At the revM06 level, Hg2Zn6S6TeSe (Pm, #6) (remark: doubtful: it includes the strain energy of another functional's geometry) shows a mixing energy relative to HgZn3S3Te and HgZn3S3Se in the R3m structure of 0.223 meV per atom.